First-principles data

crystal  symmetry  system  theory  result
Sc2Sb2SeS5  Pm  -  r2SCAN+D3(BJ)  volume 23.6 Å³/atom
Sn5Ge4Si3  Cm  -  DFT (r2SCAN)  density of states within about 0.4 eV of the Fermi level 0.117 states/eV per atom
Zn3NiRh2  P-3m1  (10-10) facet, 3.6 Å thick film  hybrid DFT (HSE06)  work function 4.60 eV
Zn6Cu5  Immm  neutral Zn monovacancy (11-fold site), supercell of 33 atoms  DFT (LDA)  density of states within about 0.4 eV of the Fermi level 0.263 states/eV per atom
Ag3Sr2BaO6  C2/m  -  HSEsol  density of states within about 0.4 eV of the Fermi level 0.126 states/eV per atom; energy of mixing from SrAgO2 and BaAgO2 in the P4/mmm structure 7.171 meV/atom
Ga2RuHf6  P-62m  Ge dopant on a Ga site, 1 out of 6  r2SCAN+SOC  density of states within about 0.4 eV of the Fermi level 0.858 states/eV per atom
BaIr2As2  I4/mmm  (100) surface, 8.1 Å film  HSEsol  calculated band gap 0.00 eV
ZrRhIn  Amm2  -  DFT (LDA)  density of states within about 0.4 eV of the Fermi level 0.758 states/eV per atom